First-principles data

3C-SiC in F-43m, Mn on Si's site, 3C polytype, charge -2, spin 5/2, about Td symmetry, nucleus: Si with 4 C at 1.82 to 1.90 Å, 3.08 Å from the atom with the most spin, mean of 12 alike by PBEsol on HSE06 geometries (remark: the isotropic part lacks core polarization) => isotropic HFCC of ²⁹Si -4.88 MHz, ²⁹Si anisotropic hyperfine parameter b (with A∥ = a + 2b) -0.34 MHz
c-Si, Va$_\text{Si}$-Bi$_\text{Si}$, charge 0, spin 1/2, about Cs symmetry, nucleus: Si with 4 Si at 2.36 Å, 3.84 Å from the atom with the most spin, mean of 2 alike by r2SCAN on HSE06 geometries (remark: the ground state is unsure; may be spin-contaminated; the isotropic part lacks core polarization) => isotropic HFCC of ²⁹Si -26.3 MHz, ²⁹Si anisotropic hyperfine parameter b (with A∥ = a + 2b) -4.27 MHz